First-principles data

ωB97M-V//r²SCAN+rVV10 predicts that W(NtBu)2(NMe2)2 adsorbed on fluorinated monoclinic HfO2(-111), with 18.3 F per nm² (associative (non-dissociative) adsorption at 0.57 nm⁻²) (remark: not checked against measurements; the surface is metastable, as it has a lower form; a bond of the surface opens) has an energy of adsorption, negative when adsorption is favorable of -1.18 eV.

rev-vdW-DF2 on r²SCAN+rVV10 geometries gives the reaction Si-O + NH3 → Si-NH2 + H-O of one molecule with one Si-O bond in amorphous Si28B6P4O75 (BPSG, 3 B : 2 P : 14 Si) (single typical site: bond length 1.64 Å, Si under attack with 4 O neighbors, departing O with 2 Si neighbors and a bond angle of 128°) (remark: the same calculation in r2SCAN+rVV10 missed its lab check on reaction energies; the glass is a bond-switching model) a reaction energy ΔE referenced to the isolated molecule and the bare glass, negative if favorable of 0.78 eV.

binary-encounter-Bethe (BEB) theory on Hartree-Fock orbitals with an ωB97M-V threshold predicts that gaseous AlH2(OEt) (name: ethoxodihydridoaluminium) (remark: not checked against measurements) has a rate coefficient for ionization by electron impact (Maxwell–Boltzmann distribution, k_BT_e = 2 eV) of 1.8e-16 m³/s, a rate coefficient for ionization by electron impact (Maxwell–Boltzmann distribution, k_BT_e = 3 eV) of 1.7e-15 m³/s, a rate coefficient for ionization by electron impact (Maxwell–Boltzmann distribution, k_BT_e = 5 eV) of 1.2e-14 m³/s and a rate coefficient for ionization by electron impact (Maxwell–Boltzmann distribution, k_BT_e = 10 eV) of 6.9e-14 m³/s.

DFT (r2SCAN) predicts that an In atom (bonded to 5 O; 2.97 Å from the defect) at interstitial H (charge -1; as a hydroxyl; nearest metals Zn at 2.6 Å, Ga at 2.7 Å, In at 2.7 Å, Zn at 2.8 Å and Ga at 2.8 Å) in a-InGaZnO4 (remark: such values missed their lab check, which had only other elements; a learned potential made the glass; metals trap two of the electrons, and in HSE06 such forms are almost never as stable as charge +1) has a ¹¹⁵In C_Q of -139 MHz and an asymmetry parameter of the nuclear quadrupole interaction of 0.24.

hybrid DFT (HSE06) gives nitrogen incorporated in place of oxygen in an amorphous oxide of In, Ga and Zn in the atomic ratio 1:2:1 (O site, defect-free cell: d(O–Ga) = 1.88 Å, d(O–Zn) = 2.03, 2.12 Å, d(O–In) = 2.32 Å) (remark: a learned potential made the glass; not checked against measurements, and a related check on crystals missed; one site in one model) a transition level ε(1−/1+) measured from the VBM of 1.33 eV.

r²SCAN+rVV10 predicts that SiCl4 on 1 ML fcc-site H preadsorbed on Ru(0001) (associative (non-dissociative) adsorption at 0.99 nm⁻²) (remark: not checked against measurements) has an energy of adsorption, negative when adsorption is favorable of -0.44 eV.

RPBE//rev-vdW-DF2 predicts that the reaction Ta((CH3)3CN)(N(CH3)2)3(NH2)* → Ta((CH3)3CN)(N(CH3)2)3(NH)* + H* on N-terminated ε-TaN(10-11) has an activation barrier relative to the adsorbed reactant of 0.80 eV.

r²SCAN-D4//ωB97X-D3(BJ) predicts that Cl atom elimination from Ta(SiCl3)Cl4 upon gas-phase electron capture to leave the Ta(SiCl3)Cl3⁻ anion (remark: not checked against measurements) has a thermochemical onset at 0 K of 1.22 eV.

optB88-vdW//rev-vdW-DF2 predicts that C/NiSi(111) adlayer system with atomic C on the mixed Ni/Si termination (lateral cell area: 1.16 nm²) (remark: not checked against measurements) has an integral formation energy per adsorbate at 0.9 nm⁻², CH4(g)/H2(g) references of 1.96 eV and an integral formation energy per adsorbate at 5.2 nm⁻², CH4(g)/H2(g) references of 1.93 eV.

DFT (r2SCAN) predicts that B2Co2La (#139) (r2SCAN-relaxed structure) has a ρ₀λ product along a (constant mean free path approximation) of 16.4 ×10⁻¹⁶ Ω m², a (ρ₀λ)_c, constant mean free path of 12.2 ×10⁻¹⁶ Ω m² and a resistivity scaling figure of merit ρλ (constant-λ approximation, from orientation-averaged σ) of 14.7 ×10⁻¹⁶ Ω m².

RPBE//r²SCAN+rVV10 gives the reaction SiMe3Cl → SiC3H9* + Cl* (SiMe3Cl = chlorotrimethylsilane) on pristine Mo(110) (slab cell with a surface area of 1.12 nm²) (remark: not checked against measurements) a reaction energy from the separated reactants to the adsorbed products, with the surface annealed of -0.82 eV.

LAK + Landauer transport gives the (21-33) twin boundary in hexagonal close-packed hafnium (remark: the same calculation in r2SCAN missed its lab check) an area-normalized resistance of 2.29 fΩ m², an average reflection probability R of 54.1 % and a ballistic Landauer conductance per unit area of 0.2368 ×10¹⁵ S/m².

CCSD(T)//ωB97X-D3(BJ) predicts that the gas-phase dissociative ionization e⁻ + tBuSH → StBu⁺ (rearranged) + H + 2 e⁻ (parent molecule: tert-butanethiol) (remark: not checked against measurements) has a thermochemical onset at 0 K of 10.18 eV.

DFT (PBEsol) gives Ge at the Cu(111)/β-Si3N4(0001) coincidence interface (solute coverage 1 atom per 0.50 nm², 9:1 coincidence cell, 0° rotation, Si3N4 strained -0.3% and -0.3%) (remark: not checked against measurements; an idealized interface, with no sites tried inside the Si3N4) an energy change on moving the solute from a substitutional site in bulk Cu to the most stable segregation site of -0.28 eV.

RPBE//rev-vdW-DF2 gives RuF5* + SiCl3* → RuF4* + SiCl3F* on Ru/Si-terminated RuSi(110) (CsCl-type) (remark: only an estimate, as no saddle converged; further bonds break past the saddle) a reaction barrier referenced to the separately adsorbed reactants of 1.80 eV.

DD-PBE0 on r²SCAN geometries gives an extra In atom in amorphous silicon oxycarbide with 9% C and no H (charge 0, mean over cells' lowest sites) (remark: not checked against measurements; the glass is a bond-switching model; charge or spin leaves the guest in some cells) an insertion energy relative to an isolated In atom of -0.54 eV.

r²SCAN+rVV10 predicts that the reaction O-H* + AlMe2(OiPr) → O-AlMe2* + iPrOH (first ligand exchange) on hydroxylated α-Al2O3(0001), with 15.3 bridging OH per nm² (lateral cell size 1.37 nm²) has a saddle-point distance R(H···O) of the bond formed in the reaction of 2.08 Å, a saddle-point distance R(Al···O) of the bond formed in the reaction of 1.83 Å, a TS bond length of the scissile O-H bond of 0.97 Å, a TS bond length of the scissile Al-O bond of 1.78 Å and a lower bound on the magnitude of the unstable-mode frequency at the transition state of 683 cm^-1.

LAK predicts that B2Ta3 (#127) (r2SCAN-relaxed structure) has a ρ₀λ product along a (constant mean free path approximation) of 18.3 ×10⁻¹⁶ Ω m², a (ρ₀λ)_c, constant mean free path of 11.8 ×10⁻¹⁶ Ω m² and a resistivity scaling figure of merit ρλ (constant-λ approximation, from orientation-averaged σ) of 15.4 ×10⁻¹⁶ Ω m².

r²SCAN+rVV10 gives a C atom (bonded to H and 2 C, and to Ir of the surface; one of 4 alike) of intact adsorbed aniline on Ir(111) surface with a 1/4 ML (2×2) oxygen overlayer in fcc hollow sites (adsorbed at an areal density of 0.98/nm²) (remark: a bond of the surface opens) a bond distance R(C–H) of 1.09 Å, a d_C-C of 1.47 Å, a distance from adsorbate C to the bonded surface Ir atom of 2.13 Å and a height above the topmost non-hydrogen atom of the adsorbate-free surface of 0.8 Å.

HSE06 on r²SCAN+rVV10 geometries predicts that polar orthorhombic (Pca21) Hf0.25Zr0.75O2 with Ge on 6.25% of the cation sites (stress-free, one quasi-random Zr23Hf7Ge2O64 cell, uniform polarization reversal through the tetragonal structure) has a calculated band gap (at the transition state) of 5.63 eV.

CCSD(T)//PBE0-D3(BJ) gives the gas-phase reaction Ti(N(CH3)2)3Cp → Ti(N(CH3)2)2Cp + N(CH3)2 (remark: not checked against measurements) an enthalpy of reaction at 298 K of 296.7 kJ mol⁻¹.

r²SCAN+rVV10 predicts that a surface Al atom (bonded to 6 Ni and 3 Al, and to O of the adsorbate; 0.2 Å above the adsorbate-free surface's top heavy atom; one of 2 alike) beside intact adsorbed CO2 on pristine NiAl (110) facet (adsorbed at an areal density of 1.08/nm²) (remark: at best metastable, as a reacted form is lower) has a distance from Al to its nearest bonded Ni neighbour of 2.43 Å, an Al-Ni bond length (max) of 2.69 Å, a minimum bond distance r_min(Al–Al) of 2.90 Å, a longest Al–Al bond of 2.99 Å and an aluminum–oxygen bond distance to the adsorbate of 1.87 Å.

PBEsol at r²SCAN's lattice gives the sodium-hydrogen pair (Na_Cu–H_i) in Cu2O (#224) (charge 0, C1 but nearly Cs symmetry, local vibrational mode: the highest of 3) a wave number within the harmonic approximation of 1151 cm^-1.

HSE06-D3(BJ)//r²SCAN+rVV10 gives a full inhibitor layer of butylphosphonic acid (bound by BuPO3H2 → PC4H10O3* + H*) on wurtzite CoO(0001) with 5.7 bridging OH per nm² (a model of native cobalt oxide) (1.40 nm² supercell, coverage of 2.8 molecules/nm²) (remark: r2SCAN+rVV10 missed its lab check on layers' densities and losses; some protons have moved) a mean energy of reaction per molecule of -3.27 eV.

DFT (r2SCAN) predicts that Re on Zr's site in monoclinic ZrO2 (P21/c) (net spin 3 μB at charge 0 and 2 μB at charge -1) (remark: such energies were too low in their lab check) has a vertical optical transition energy for electron ionization at q = -1 of 0.95 eV.

scalar-relativistic ωB97M-V gives a pair of neutral P and Ni atoms in vacuum (lowest state found, E(AB) − E(A) − E(B)) (remark: not checked against measurements) an interaction energy at a separation of 1.8 Å of -1.529 eV.

ωB97M-V//ωB97X-D3(BJ) predicts that gaseous MgMe2 (name: dimethylmagnesium) has a carbon 2p content of the orbital vacated by vertical electron removal of 88 %, a carbon 2s content of the orbital vacated by vertical electron removal of 6 %, a share of the vertical-ionization hole orbital not accounted for by the isolated atoms' occupied shells of 4 % and a r_rms of the orbital vacated on vertical ionisation of 2.2 Å.

DFT (r2SCAN) predicts that Bi on W's site in amorphous WN (mean over sites) (remark: not checked against measurements; a learned potential made the glass; only 1 site gave a value; sites were chosen for an easy hop of the host's atom) has a migration energy for exchange with a neighbouring W vacancy of 0.94 eV.

harmonic transition-state theory on RPBE//rev-vdW-DF2 predicts that decomposition of adsorbed CHCHC to adsorbed C2H2 and adsorbed atomic carbon on the Pt(111) surface has a log10 k_fwd (s⁻¹) at 200 °C of 0.0, a log10 k_fwd (s⁻¹) at 300 °C of 2.3, a log10 k_fwd (s⁻¹) at 400 °C of 4.0 and a log10 of the site-normalized backward rate constant in s⁻¹ at unit coverages, 300 °C of 1.5.

RPBE//rev-vdW-DF2 predicts that the reaction Al(C2H5)(Cp)* → Al(Cp)* + C2H5* on Al/Co-terminated CoAl(110) has an activation barrier relative to the adsorbed reactant of 1.42 eV.

r²SCAN + Boltzmann transport with a constant mean free path predicts that Li5Tl2 (#166) (r2SCAN-relaxed structure) (remark: this method missed its lab check; a component's sign depends on the scattering that is assumed) has an ordinary low-field Hall coefficient R_H for B ∥ a at 295 K (negative for electrons) of 1.06 ×10⁻¹⁰ m³/C, a low-field ordinary Hall coefficient R_H at 295 K for B ∥ c of 1.07 ×10⁻¹⁰ m³/C and a direction-averaged ordinary low-field Hall coefficient R_H at 295 K (negative for electrons) of 1.06 ×10⁻¹⁰ m³/C.

rev-vdW-DF2 predicts that the decomposition of adsorbed SiHOC(CF3)(CHC(CF3)(O)) to adsorbed hfac and SiH on Cu(111) (hfac: hexafluoroacetylacetonate) (remark: not checked against measurements) has a Δ_rE for separately adsorbed species of 0.44 eV.